First-principles data

Si dangling bond (backed by three O) with added CH3 near the interface of SiO2 on Si(001), 3.1 Å deep in a-SiO2, measured from interface 1
functional: r2SCAN
remark: one site in one model; the site was built around H, so may be tight; a lower structure may be missing; not checked against measurements
CH3-radical binding energy (bound if >0), q = 0 before and after binding: 4.17 eV
binding energy (positive if bound) relative to a free CH3 radical (Fermi level at the VBM of Si): 4.17 eV
binding energy (positive if bound) relative to a free CH3 radical (Fermi level at mid-gap of Si): 4.17 eV
binding energy (positive if bound) relative to a free CH3 radical (Fermi level at the CBM of Si): 4.17 eV

Si dangling bond (backed by two Ge and one Si) with added CH3 near the interface of HfO2/SiO2 on Si0.75Ge0.25(001) strained to Si, depth 0.6 Å in Si0.75Ge0.25, interface 4 = lower (001) Si0.75Ge0.25 face meeting SiO2
functional: r2SCAN
remark: one site in one model; the site was built around H, so may be tight; a lower structure may be missing; not checked against measurements
CH3-radical binding energy (bound if >0), q = 0 before and after binding: 2.13 eV
binding energy (positive if bound) relative to a free CH3 radical (Fermi level at the VBM of Si0.75Ge0.25): 2.13 eV
binding energy (positive if bound) relative to a free CH3 radical (Fermi level at mid-gap of Si0.75Ge0.25): 2.13 eV
binding energy (positive if bound) relative to a free CH3 radical (Fermi level at the CBM of Si0.75Ge0.25): 1.84 eV